Calculated properties

Task: estimate the r2SCAN meta-GGA result for In4B2P3As3 (P3m1).
Answer: bulk modulus 72 GPa

Task: estimate the LDA+U result for Ti4Co3IrBi4 (P-43m).
Answer: hole mass (harmonic mean over directions) 0.627 m_e and median energy of the optical transitions 2.572 eV

Q: What does HSE06 hybrid DFT give for double perovskite Ba2YSbO6 (Fm-3m) (+6.75% shear strain between [110] and [001])?
A: The mean distance to the nearest neighbour is 2.186 Å, the shortest distance from Y to its first shell of neighbours is 2.222 Å and the longest distance from Y to its first shell of neighbours is 2.222 Å.

Task: estimate the optB88-vdW result for TlNO2 (P3121) (-1.2% biaxial strain parallel to (0001)) (remark: doubtful).
Answer: hole mass (harmonic mean over directions) 4.870 m_e

Q: What does HSE06 hybrid DFT give for NbCo4Al (F-43m)?
A: The calculated band gap is 0.00 eV.

Task: estimate the DFT (PBEsol) result for Ta3Nb7 (C2/m).
Answer: bulk modulus 190 GPa

Task: estimate the r2SCAN+rVV10 result for CoNi2Al (P4/mmm).
Answer: formation energy -0.33 eV per atom

Task: estimate the r2SCAN meta-GGA result for stannite Cu2HgSnS4 (pressurized to 8 GPa).
Answer: onset of strong absorption (10 per μm) 1.688 eV, reflectance at 589 nm 29.07 %, refractive index at 589 nm 2.986, extinction coefficient at 589 nm 0.976, refractive index at 193 nm 2.098 and extinction coefficient at 193 nm 1.673

Q: What does DFT (PBEsol) give for rock salt PuSb?
A: The density of states within about 0.2 eV of the Fermi level is 4.121 states/eV per atom, the mean Fermi velocity is 0.679 10⁵ m/s, the spin polarisation near the Fermi level is 97.59 % and the largest spin moment on one atom is 4.999 μB.
As measured, it has an ordered moment of 0.63 μB (for Pu).

Q: What does DFT (PBEsol) give for Sc4InY2N7 (R-3m) (pressurized to 4.5 GPa)?
A: The volume is 12.0 Å³ per atom.

Q: What does EAM (force field) give for Co3CuNi4 (Cm) (+3% biaxial strain parallel to (001), zero out-of-plane strain)?
A: The energy relative to the unstrained cell is 22.89 meV/atom and the mean in-plane stress, positive in tension is 9.865 GPa.

Q: What does r2SCAN meta-GGA give for Zr3AlO (Cmcm) (+1% biaxial strain parallel to (001))?
A: The density of states within about 0.2 eV of the Fermi level is 0.506 states/eV per atom, the energy relative to the unstrained cell is 2.631 meV/atom and the mean in-plane stress, positive in tension is 2.471 GPa.